Calculated properties

Task: estimate the r2SCAN+rVV10 on a learned potential's paths result for Ag vacancy (V_Ag) diffusion in AgHgSI (Pmma) (ion charge: 1, path: the easiest).
Answer: Em 0.25 eV

Task: estimate the r2SCAN meta-GGA result for the (010) surface of Sr2IrSi3 (Fmmm) (ending in half a plane of Sr over IrSi3).
Answer: surface energy σ 1.12 J/m2

Task: estimate the r2SCAN meta-GGA result for the (101) surface of Sr3In2O6 (I4/mmm) (ending in InO over O).
Answer: surface energy σ 0.74 J/m2

Q: What does r2SCAN meta-GGA give for the (10-10) surface plane of HoAgPb (P63mc) (top layer AgPb, then 2 Ho)?
A: The surface energy σ is 1.20 J/m2.

Q: What does HSE06 hybrid DFT give for the complex formed by a H interstitial defect and a Sc-for-Zr substitution in monoclinic ZrO2 (P21/c)?
A: The total magnetic moment in charge state +1 is 1 Bohr magnetons, the total magnetic moment in charge state 0 is 0 Bohr magnetons and the total magnetic moment in charge state -2 is 0 Bohr magnetons.

Q: What does DD-RSH-CAM give for a S-for-P substitution in IrPTe (Pbca)?
A: The ε(+/0) − Ev is 1.09 eV and the Ec − ε(+/0) is 0.25 eV.

Task: estimate the r2SCAN meta-GGA result for the (10-110) surface plane of BaC2O2N2 (R-3c) (top layer O, then N, from the bulk band edges).
Answer: electron affinity (EA) 1.17 eV

Task: estimate the PBE0 result for the complex formed by a H interstitial defect and an Al-for-Si substitution in Si2N2O (Cmc21).
Answer: ε(+/0) − Ev 0.42 eV and ε(0/2-) − Ev 5.15 eV

Q: What does r2SCAN meta-GGA give for a random alloy of Ga1.5Y0.5Se3 (Cc) (remark: The cell didn't keep the structure that is given, since its atoms moved up to 1.9 Å from their sites, so its values are those of a distorted form)?
A: The formation energy from the elements is -0.97 eV per atom.

Task: estimate the r2SCAN meta-GGA result for the (102) surface plane of CeHf3O8 (P-1) (top layer CeHfO6, then 2 Hf).
Answer: surface energy σ 1.29 J/m2

Task: estimate the r2SCAN with HSE06 band edges result for Ba vacancy in BaSr2MgSi2O8 (P-3m1) (in the growth that favours it most) (remark: further charges may be stable).
Answer: defect formation energy at the valence band maximum (q = -1) 5.14 eV and defect formation energy at the valence band maximum (q = -2) 6.84 eV

Q: What does r2SCAN+rVV10 with HSE06 band edges give for a Be-for-B substitution in SnB2O3F2 (P31m) (remark: further charges may be stable)?
A: The ε(0/-) − Ev is 1.40 eV and the Ec − ε(0/-) is 4.41 eV.

Q: What does r2SCAN meta-GGA give for the (0001) surface plane of La3ZnAlS7 (P63) (top layer S (out of 4 S), then 3 La, from the bulk band edges)?
A: The VBM depth below vacuum is 5.26 eV.

Q: What does r2SCAN meta-GGA give for the (001) surface plane of Ag2Mg2SeO6 (C2/m) (top layer half a plane of Ag, then 3 O)?
A: The E_CBM − ESS (lowest unoccupied surface state) is 0.52 eV and the mean in-plane tensile surface stress is 0.0 N/m.

Task: estimate the r2SCAN meta-GGA result for a neutral Ca vacancy in monoclinic Sr2CaWO6 (Ca-rich).
Answer: net magnetic moment change Δμ 0.0 Bohr magnetons

Q: What does r2SCAN+rVV10 give for the (110) surface plane of In7AlAs8 (F-43m) (top layer As, then In4As2, from the bulk band edges)?
A: The electron affinity (EA) is 4.73 eV.